[RPBE//r²SCAN+rVV10] hydroxylated m-HfO₂(1̄11) with 2.3 terminal and 2.3 bridging OH per nm², reaction O-H* + BH3 → O-BH2* + H2 (first ligand exchange), in-plane supercell area of 1.31 nm² (remark: not checked against measurements; other bonds change too): energy of reaction ΔEr (reactants and products both separated) = -1.76 eV, net energy change for adsorption plus surface reaction, starting from separated reactants and excluding product desorption = -1.68 eV, energy cost of releasing the product molecule from the surface into the gas phase = -0.08 eV
[optB88-vdW//rev-vdW-DF2] the reaction HCOOH* → HCOO* + H* on Mo(110) precovered with 1.7 C6H6 per nm², 1.75 nm² cell (remark: not checked against measurements): surface reaction energy ΔE, each adsorbate in its own cell = -1.16 eV
[r²SCAN on r²SCAN+rVV10 geometries] a-LaAlO₃, reaction Al-O + H2 → Al-H + H-O of one molecule with one Al-O bond, one site chosen for a low-lying TS, bond length 1.78 Å, attacked Al neighbors: 4 O, leaving O neighbors: 3 Al + 1 La, angles to the bond: 91°, 92°, 175° (remark: the same calculation in r2SCAN+rVV10 missed its lab check on reaction energies; a learned potential made the glass; other bonds change too; the search is unsure in glasses with a metal; the attacked bond doesn't fully break): product-state energy with the free molecule plus empty glass as the zero of energy (negative = more stable) = 0.61 eV
[RPBE//r²SCAN+rVV10] pristine W(110) surface, reaction CoCp2 → Co(C5H5)* + C5H5* (dissociative adsorption), A = 1.13 nm² per surface cell (remark: not checked against measurements): E_rxn (product vs. separated reactants) = -3.06 eV
[rev-vdW-DF2] reaction (Cp)* → cyclo[CCHCHCHCH]* + H* on Sc/Si-terminated ScSi(010) (axes c < a < b) (remark: not checked against measurements): surface reaction energy ΔE, each adsorbate in its own cell = 0.44 eV
[r²SCAN+rVV10//rev-vdW-DF2] conversion of adsorbed RuCl₂(CO)₃ and adsorbed AlCl₂ into adsorbed RuCl(CO)₃ and adsorbed AlCl₃ on Al/Ru-terminated RuAl(110) (remark: this method puts whole depositions too far uphill; the slab's lower magnetic state isn't used): surface reaction energy ΔE, each adsorbate in its own cell = -0.90 eV
[r²SCAN on r²SCAN+rVV10 geometries] a-Si₂N₂O, reaction Si-N + HCl → Si-Cl + H-N of one molecule with one Si-N bond, attack at Si bearing 1 O and 3 N, one 1.76 Å bond chosen as representative, leaving N attached to 3 Si with its other bonds 134° and 139° from it (remark: the same calculation in r2SCAN+rVV10 missed its lab check on reaction energies; a learned potential made the glass): product-state energy with the free molecule plus empty glass as the zero of energy (negative = more stable) = 1.71 eV
[optB88-vdW//rev-vdW-DF2] reaction SiH₄* → SiH₃* + H* on Rh(111) precovered with 1.3 hfac per nm², 1.57 nm² cell, hfac: hexafluoroacetylacetonate (remark: not checked against measurements; an adsorbed state may be short-lived; only a state on top of the layer, and a chemisorbed one may have been missed; it may split as it lands): surface reaction energy ΔE, each adsorbate in its own cell = -2.44 eV
[optB88-vdW//rev-vdW-DF2] NH₃* → NH₂* + H* on Ir(111) precovered with 2.9 PF₃/nm², in-plane cell area 1.03 nm² (remark: not checked against measurements): surface reaction energy ΔE, each adsorbate in its own cell = 0.43 eV
[rev-vdW-DF2//r²SCAN+rVV10] otherwise clean Si(001)-2×1, with its top layer of Ge, reaction SiHCl* → SiCl* + H* (decomposition of an adsorbed fragment; the group's H moves to a surface Ge atom that is two bonds from its site) bridging the two atoms of one dimer (Ge and Ge), 2.36 nm² cell (remark: not checked against measurements): reaction energy (E_products − E_reactants) = 0.20 eV
[RPBE//r²SCAN+rVV10] otherwise pristine mixed-dimer GaP(001)(2×4), reaction Cl* + H* → HCl(g) (recombinative desorption) at the two atoms of one dimer (Ga-Cl and P-H), in-plane supercell area of 2.36 nm² (remark: not checked against measurements): energy of the separated products relative to the initial state = 1.24 eV
[optB88-vdW//rev-vdW-DF2] iodine transfer from adsorbed SiI₂OCH₃ to the Si-terminated HfSi(210) surface (b < c < a setting) to form adsorbed SiIOCH₃ (remark: not checked against measurements): surface reaction energy ΔE, each adsorbate in its own cell = -0.24 eV
[HSE06-D3(BJ)//r²SCAN+rVV10] (2×1) Si(100) with Cl on every dimer atom, one each, etch step F(g) → F (on the site's own Si), with the surface's Si-Si (the named bond) parted (the first reaction of F• near the Si-Si back bond of (*Si)2SiCl2; once the site has reacted with 1 Cl2), surface area of 1.18 nm² per cell (remark: not checked against measurements; includes the strain of a crowded layer; its electronic state is in doubt): product energy with respect to the separated reactants = -4.33 eV
[r²SCAN+rVV10//rev-vdW-DF2] Pt(cyclo-C(CH₂)CHCHCHCH)(CH₃)₃* → Pt(CH₃)₃* + cyclo-C(CH₂)CHCHCHCH* on Pt(111) (remark: this method puts whole depositions too far uphill; an adsorbate's ring lies on the surface, and has nearly left its metal): surface reaction energy ΔE, each adsorbate in its own cell = -1.35 eV
[rev-vdW-DF2//r²SCAN+rVV10] pristine (11̄02) facet of α-Al₂O₃, etch step *OH + *OH → *O + H2O(g) (H2O forming from OH and a neighbouring OH; once the site has reacted with 2 HBr), simulation cell of 1.22 nm² (remark: not checked against measurements; the initial surface may have a lower form): energy change on reaction to the separated products = 2.78 eV, ΔE to the adsorbed products, before desorption = 1.33 eV
[RPBE//rev-vdW-DF2] the reaction SiBrCl3* → SiCl3* + Br* on Si-terminated ZrSi2(021) (axes c < a < b) (remark: not checked against measurements): surface reaction energy ΔE, each adsorbate in its own cell = -1.25 eV
[RPBE//r²SCAN+rVV10] adsorbate-free InP(110), etch step (*Cl)(*PCl)InCl2 → the surface without it + InCl3(g) (InCl3 leaving; once the site has reacted with 3 Cl2), surface area of 1.47 nm² per cell (remark: not checked against measurements): ΔE to the separated products = 0.56 eV, reaction energy of the product desorption step = 0.56 eV
[RPBE//rev-vdW-DF2] reaction Zr(C2H5)CpCl2* → ZrCpCl2* + C2H5* on Al-terminated D023-ZrAl3(110) (remark: this method puts whole depositions too far uphill; a bond is so stretched that an adsorbate may be little more than its pieces): surface reaction energy ΔE, each adsorbate in its own cell = -0.82 eV
[rev-vdW-DF2//r²SCAN+rVV10] hydrogen-terminated germanium (111) with one Ge-H bond per top-layer atom, etch step (*Ge)GeF3 + HF(g) + H2O(g) → *GeH + GeF4(g) + H2O(g) (HF breaking the last Ge-Ge back bond, with H2O as the proton's relay; once the site has reacted with 2 HF), simulation cell of 1.25 nm² (remark: not checked against measurements; may include the relief of strain in an etched pit; other bonds change too; the product probably lies well above its usual form): energy of reaction for infinitely separated reactants and products = 1.23 eV
[rev-vdW-DF2 on r²SCAN+rVV10 geometries] a-Hf₂Si₂O₅N₂, reaction Si-O + NH3 → Si-NH2 + H-O of one molecule with one Si-O bond, one 1.59 Å Si–O bond chosen for a low transition state, attacked Si bonded to 3 O and 1 N, leaving O bonded to 1 Si and 1 Hf at 132° to the bond (remark: the same calculation in r2SCAN+rVV10 missed its lab check on reaction energies; a learned potential made the glass; other bonds change too; the search is unsure in glasses with a metal): product-state energy with the free molecule plus empty glass as the zero of energy (negative = more stable) = 0.23 eV
[RPBE//r²SCAN+rVV10] hydroxylated anatase TiO₂(001), OH_t density = 4.7 nm⁻² (t = terminal), reaction O-H* + O-Ti(OH)3* → (O)2Ti(OH)2* + H2O (condensation; following O-H* + TiCl4 → O-TiCl3* + HCl and then O-TiCl3* + H2O → O-TiCl2(OH)* + HCl and then O-TiCl2(OH)* + H2O → O-TiCl(OH)2* + HCl and then O-TiCl(OH)2* + H2O → O-Ti(OH)3* + HCl; the grafted Ti is bonded to two O of the surface), A = 1.28 nm² per surface cell (remark: not checked against measurements): reaction energy including product desorption = 1.45 eV, reaction energy to separated products at the most favourable site found = -0.34 eV, ΔE_rxn (adsorbed products, before desorption) = 0.40 eV, E_des (product) = 1.05 eV
[r²SCAN+rVV10//rev-vdW-DF2] the reaction SiCl2CH3* → CH3* + SiCl2* on Si-terminated Mo5Si3(110) (remark: not checked against measurements): surface reaction energy ΔE, each adsorbate in its own cell = -0.14 eV
[RPBE//r²SCAN+rVV10] adsorbate-free In₀.₅Ga₀.₅As(110), etch step (*As)2(*Br)2InBr → the surface without it + InBr3(g) (InBr3 leaving; once the site has reacted with 3 Br2), surface area of 1.46 nm² per cell (remark: not checked against measurements; the alloy is an ordered stand-in): ΔE to the separated products = -0.36 eV
[rev-vdW-DF2] dissociation of adsorbed Si₃H₈ into SiH₃SiH₂SiH₂* and H* on Si-terminated NbSi₂(101̄2) bearing 3.9 N(CH₃)₂ per nm², in-plane cell area 1.53 nm² (remark: not checked against measurements; an adsorbed state may be short-lived; it may split as it lands; the layer rearranges into a higher form than its reference, and a lower one may exist; an adsorbate has partly split): surface reaction energy ΔE, each adsorbate in its own cell = -0.65 eV